[r²SCAN+rVV10] bare Ru(0001), reaction Ru(EtCp)2 → C14H17Ru* + H* (by C-H scission; Ru(EtCp)2 = bis(ethylcyclopentadienyl)ruthenium) at a full inhibitor layer of bis(dimethylamino)dimethylsilane (bound by SiMe2(NMe2)2 → SiC6H17N2* + ½ H2; 1.9 per nm²), 1.57 nm² cell (remark: not checked against measurements; the inhibitors move aside, over an unknown barrier): reaction energy from the separated reactants to the adsorbed products = -0.40 eV